LDA+U run on HfTi2GeO8 (space group Immm), (010) surface, 9.7 Å film finished: IP = 7.40 eV
mBEEF run on Ga2 S3 (space group #36), sheet, 2 layers thick finished: IP = 7.19 eV
DFT-LDA run on Tl5F3Br2 (space group C2/m), (010) surface, 8.6 Å film finished: IP = 5.66 eV
r2SCAN+D3(BJ) run on Ca5As4P4 (space group C2/m), (010) surface, 18.1 Å film finished: IP = 3.77 eV
optB88-vdW run on Ag2 S4 Si1 Zn1 (110) (space group #31), thickness t = 10.0 Å finished: IP = 5.57 eV
DFT-LDA run on Cr1 Cu2 Se4 (space group #121), sheet, 2 layers thick finished: IP = 4.94 eV
r2SCAN meta-GGA run on Br1 Cs2 I3 Pb1 (010) (space group #71), thickness t = 9.3 Å finished: IP = 5.57 eV
HSE12s run on Ba2 Ge1 O2 Te2 (110) (space group #11), thickness t = 9.3 Å finished: IP = 3.46 eV
r2SCAN meta-GGA run on Ag2 Ge1 S2 Se1 (100) (space group #36), thickness t = 17.7 Å finished: IP = 5.68 eV
HSEsol run on ordered In0.4Al0.6P (11-20) (space group #160), thickness t = 4.0 Å finished: IP = 6.29 eV
DFT-LDA run on ordered PbSe0.4Te0.6 (100) (space group #71), thickness t = 4.4 Å (remark: doubtful: the cells may differ in a second way, such as a distortion that only some of them made, so their differences needn't come from the stated change) finished: IP = 4.78 eV
r2SCAN meta-GGA run on LaCrF6 (space group Fm-3m), (001) surface, 12.6 Å film finished: IP = 6.51 eV
r2SCAN meta-GGA run on Rb2H2Te (space group C2/c), (010) surface, 11.8 Å film finished: IP = 3.61 eV
r2SCAN meta-GGA run on BaSr3Sb2O (space group I4mm), (100) surface, 5.0 Å film finished: IP = 2.42 eV
vdW-DF run on O2 Pb1 (100) (space group #87), thickness t = 11.2 Å finished: IP = 7.22 eV
rVV10 run on Pt1 Se4 Ti1 (space group #12), sheet, 3 layers thick finished: IP = 5.39 eV